Compound; Space group; Case; Method; Remark; Result
C2Zr3; Immm, no. 71; -; HSE06; -; DOS within ~0.4 eV of EF 0.354 states/eV per atom
Pt5RhTa6; Immm, no. 71; -; HSE06; -; DOS within ~0.4 eV of EF 0.432 states/eV per atom
Ni5Si2; P2/m; Au substituting for Ni (11-fold site), 1 in 20; PBEsol; -; substitution energy 1.11 eV
Nb2Mo; I4/mmm; (001) surface, 4.9 Å film; r2SCAN; -; γ_surf 2.57 J/m2
Hg3Se2Te; Pmm2, no. 25; substitutional As impurity at the Te site (As_Te), 1 in 4; mBEEF; -; substitution energy 1.01 eV
Ga4AlPSb4; R3m; -; r2SCAN; -; cell volume per atom 27.2 Å3/atom
(001) F6MoNa surface; Fm-3m, no. 225; 12.6 Å film; PBEsol; -; electron work function 5.40 eV
ordered Rb1.5K0.5AuSb; Pm; neutral Rb antisite on the K site, 32-atom host supercell; r2SCAN; -; "mean outward displacement of first-shell atoms from the defect site 0.019 Å; largest host-atom relaxation distance 0.134 Å"
BiSb5Se3Te6; P3m1, no. 156; neutral Se interstitial (Se_i), 45-atom cell, from the pure elements; r2SCAN+rVV10; doubtful: it includes the strain energy of another functional's geometry; E_f 1.15 eV
(0001) Co2In3 surface; P-3m1, no. 164; 10.5 Å film; PBEsol; -; "DOS within ~0.2 eV of EF 0.934 states/eV per atom; spin polarization near EF -14.51 %; largest local magnetic moment (spin contribution) 0.383 μ_B"
(100) AsCuGa2Te2 surface; I-4m2, no. 119; 10.4 Å film; HSE12s; -; theoretical smallest valence-to-conduction band gap at the same k-point 0.478 eV
CoTe; P4/nmm, no. 129; 2D slab, 1 layer; r2SCAN+rVV10; -; cleavage energy 0.57 J/m2
AuSb2Sn; I-42d, no. 122; substitutional Si impurity at the Sn site (Si_Sn), 1 in 8; r2SCAN; -; substitution energy 0.43 eV
H6Li2O6Pt; P-3, no. 147; 2D slab, 2 layers; TASK; -; conduction band minimum below the vacuum level 0.76 eV
ClCoHO; P63mc, no. 186; -; r2SCAN; -; largest local magnetic moment (spin contribution) 2.636 μ_B
Ga2SSe; P-3m1, no. 164; 2D slab, 1 layer; r2SCAN+D3(BJ); -; theoretical energy gap 2.68 eV
NbV4Pt5; P4/mmm; -; MACE-MPA-0 (machine-learned potential); -; lowest zone-center optical phonon frequency (negative if imaginary) 48.06 cm-1
1T-HfTe2; P-3m1, no. 164; 2D slab, 2 layers; LDA; -; DOS within ~0.2 eV of EF 0.261 states/eV per atom
Al3As7Ga4; R3, no. 146; neutral antisite Ga on the As sublattice (Ga_As) (next to 2 Al and 2 Ga), 56-atom cell; r2SCAN; -; "mean outward displacement of first-shell atoms from the defect site -0.007 Å; largest host-atom relaxation distance 0.042 Å"
FeAs4; C2/m; (001) surface, 9.3 Å film; SevenNet-l3i5 (machine-learned potential); -; γ_surf 0.78 J/m2
Be2Zr; Cmmm, no. 65; -; LDA; -; DOS within ~0.4 eV of EF 0.737 states/eV per atom
AuNi16Pd3V4; P-43m, no. 215; -; PET-OMat-S (machine-learned potential); -; "Hill shear modulus 96.71 GPa; isotropic Young's modulus in the Voigt–Reuss–Hill (VRH) scheme 248.6 GPa; frequency of the highest optical mode at Γ in the computed cell 435.4 cm-1; excess enthalpy over a mechanical mixture of F-43m VPdNi4 and F-43m VAuNi4 -1.671 meV atom⁻¹; VRH Poisson's ratio 0.285; polycrystalline longitudinal sound velocity 5.800 km s⁻¹"
Cs2Li3I5; C2/m; -; HSE06; -; theoretical energy gap 4.86 eV
Cd2HgMgSeTe3; P1, no. 1; -; PBEsol; doubtful: it relaxed to a cell whose proportions differ from the given one's by over 8%; cell volume per atom 32.6 Å3/atom